DFT results

VP3 (Imm2) was studied in DFT-r2SCAN (remark: metallic, and in good metals electrons carry most of the heat), where its bulk/shear modulus ratio equals 1.18, its speed of longitudinal sound waves equals 8.13 km s⁻¹, its shear wave velocity equals 5.13 km s⁻¹, its Debye sound velocity vD equals 5.64 km s⁻¹, its ΘD equals 694 K and its minimal lattice thermal conductivity (k_min) equals 1.7 W/m·K. Within DFT-r2SCAN, Y3AuZn (Cmcm) (remark: metallic, and in good metals electrons carry most of the heat) is found to have a bulk/shear modulus ratio of 2.11, a speed of longitudinal sound waves of 3.91 km s⁻¹, a shear wave velocity of 2.11 km s⁻¹, a Debye sound velocity vD of 2.35 km s⁻¹, a ΘD of 240 K and a minimal lattice thermal conductivity (k_min) of 0.53 W/m·K. AgCuHgSiS4 (I-4) was studied in DFT-r2SCAN, where its bulk/shear modulus ratio equals 3.22, its speed of longitudinal sound waves equals 4.38 km s⁻¹, its shear wave velocity equals 2.05 km s⁻¹, its Debye sound velocity vD equals 2.31 km s⁻¹, its ΘD equals 250 K and its minimal lattice thermal conductivity (k_min) equals 0.63 W/m·K. Within DFT-r2SCAN, NiAu5 (C2/m) (remark: metallic, and in good metals electrons carry most of the heat) is found to have a bulk/shear modulus ratio of 6.61, a speed of longitudinal sound waves of 3.24 km s⁻¹, a shear wave velocity of 1.15 km s⁻¹, a Debye sound velocity vD of 1.31 km s⁻¹, a ΘD of 153 K and a minimal lattice thermal conductivity (k_min) of 0.48 W/m·K. Zr2Au2In (P4/mbm) was studied in DFT-r2SCAN (remark: metallic, and in good metals electrons carry most of the heat), where its bulk/shear modulus ratio equals 2.99, its speed of longitudinal sound waves equals 4.19 km s⁻¹, its shear wave velocity equals 2.02 km s⁻¹, its Debye sound velocity vD equals 2.27 km s⁻¹, its ΘD equals 246 K and its minimal lattice thermal conductivity (k_min) equals 0.61 W/m·K. Within DFT-r2SCAN, La3MoN5 (I4/mcm) is found to have a bulk/shear modulus ratio of 1.93, a speed of longitudinal sound waves of 5.63 km s⁻¹, a shear wave velocity of 3.11 km s⁻¹, a Debye sound velocity vD of 3.47 km s⁻¹, a ΘD of 413 K and a minimal lattice thermal conductivity (k_min) of 1.1 W/m·K. MnRh2Ga4 (P4/mmm) was studied in DFT-r2SCAN (remark: metallic, and in good metals electrons carry most of the heat), where its bulk/shear modulus ratio equals 3.44, its speed of longitudinal sound waves equals 4.83 km s⁻¹, its shear wave velocity equals 2.21 km s⁻¹, its Debye sound velocity vD equals 2.49 km s⁻¹, its ΘD equals 301 K and its minimal lattice thermal conductivity (k_min) equals 0.85 W/m·K. CdI2-type SiS2 (P-3m1) was studied in r²SCAN+rVV10, where its bulk/shear modulus ratio equals 1.43, its speed of longitudinal sound waves equals 5.67 km s⁻¹, its shear wave velocity equals 3.41 km s⁻¹, its Debye sound velocity vD equals 3.77 km s⁻¹, its ΘD equals 426 K and its minimal lattice thermal conductivity (k_min) equals 1.0 W/m·K. TlBiSe2 (R-3m) was studied in r²SCAN+rVV10, where its bulk/shear modulus ratio equals 1.89, its speed of longitudinal sound waves equals 3.02 km s⁻¹, its shear wave velocity equals 1.68 km s⁻¹, its Debye sound velocity vD equals 1.87 km s⁻¹, its ΘD equals 181 K and its minimal lattice thermal conductivity (k_min) equals 0.37 W/m·K. Within DFT-r2SCAN, Ta3FeRu2 (Cmmm) (remark: metallic, and in good metals electrons carry most of the heat) is found to have a bulk/shear modulus ratio of 2.86, a speed of longitudinal sound waves of 5.03 km s⁻¹, a shear wave velocity of 2.46 km s⁻¹, a Debye sound velocity vD of 2.76 km s⁻¹, a ΘD of 331 K and a minimal lattice thermal conductivity (k_min) of 0.90 W/m·K. CsTmCoS3 (Cmcm) was studied in r²SCAN+rVV10, where its bulk/shear modulus ratio equals 1.56, its speed of longitudinal sound waves equals 3.67 km s⁻¹, its shear wave velocity equals 2.16 km s⁻¹, its Debye sound velocity vD equals 2.39 km s⁻¹, its ΘD equals 241 K and its minimal lattice thermal conductivity (k_min) equals 0.51 W/m·K. HoAu (Cmcm) was studied in DFT-r2SCAN (remark: metallic, and in good metals electrons carry most of the heat), where its bulk/shear modulus ratio equals 5.44, its speed of longitudinal sound waves equals 3.01 km s⁻¹, its shear wave velocity equals 1.16 km s⁻¹, its Debye sound velocity vD equals 1.31 km s⁻¹, its ΘD equals 137 K and its minimal lattice thermal conductivity (k_min) equals 0.36 W/m·K. Within DFT-r2SCAN, Y3Ru2Ge4 (C2/m) (remark: metallic, and in good metals electrons carry most of the heat) is found to have a bulk/shear modulus ratio of 1.93, a speed of longitudinal sound waves of 5.11 km s⁻¹, a shear wave velocity of 2.83 km s⁻¹, a Debye sound velocity vD of 3.15 km s⁻¹, a ΘD of 347 K and a minimal lattice thermal conductivity (k_min) of 0.82 W/m·K. Within DFT-r2SCAN, Hf2ZrIrN (Cmcm) (remark: metallic, and in good metals electrons carry most of the heat) is found to have a bulk/shear modulus ratio of 2.11, a speed of longitudinal sound waves of 4.90 km s⁻¹, a shear wave velocity of 2.64 km s⁻¹, a Debye sound velocity vD of 2.95 km s⁻¹, a ΘD of 345 K and a minimal lattice thermal conductivity (k_min) of 0.87 W/m·K. MgRu2P2 (I4/mmm) was studied in DFT-r2SCAN (remark: metallic, and in good metals electrons carry most of the heat), where its bulk/shear modulus ratio equals 2.35, its speed of longitudinal sound waves equals 6.47 km s⁻¹, its shear wave velocity equals 3.37 km s⁻¹, its Debye sound velocity vD equals 3.77 km s⁻¹, its ΘD equals 458 K and its minimal lattice thermal conductivity (k_min) equals 1.2 W/m·K. Y3Ru3Zn8 (Immm) was studied in DFT-r2SCAN (remark: metallic, and in good metals electrons carry most of the heat), where its bulk/shear modulus ratio equals 2.23, its speed of longitudinal sound waves equals 4.65 km s⁻¹, its shear wave velocity equals 2.47 km s⁻¹, its Debye sound velocity vD equals 2.76 km s⁻¹, its ΘD equals 318 K and its minimal lattice thermal conductivity (k_min) equals 0.80 W/m·K.